## FeRh3Be16Al4 (P-43m)
phonons alone in r²SCAN, at 300 K results
mean free path of electrons at 300 K in r2SCAN: 13.3 nm

## Sm9Ga4 (I4/m)
phonons alone in r²SCAN, at 300 K results
mean free path of electrons at 300 K in r2SCAN: 1.9 nm

## Dy6TmS8 (Fm-3m)
phonons alone in r²SCAN, at 300 K results
mean free path of electrons at 300 K in r2SCAN: 6.4 nm

## Ti4B2C2O (P6_3/mmc)
phonons alone in r²SCAN, at 300 K results
mean free path of electrons at 300 K in r2SCAN: 11.3 nm